First-principles data

We ran HSE on an O vacancy with added H near the interface of monoclinic HfO2(001) on amorphous SiO2 (2.0 Å into the amorphous SiO2 from interface 1) (remark: one site in one model; the passivant doesn't stay bonded at the defect; this method missed its lab check) and found that its 29Si isotropic hyperfine interaction at the main spin-bearing atom, charge state +2 is -1118.5 MHz.